Simulation summary

r²SCAN+U gives Li2Ni3AlO6 (C2) a site magnetic moment (max.) of 1.66 μB, a J_s of 0.00 T and an E(lowest non-FM order) − E(FM) of -55 meV per magnetic atom.

hybrid DFT (HSE06) predicts that Ga4TiO8 (C2/m, monoclinic) has an E_f of -2.25 eV atom⁻¹.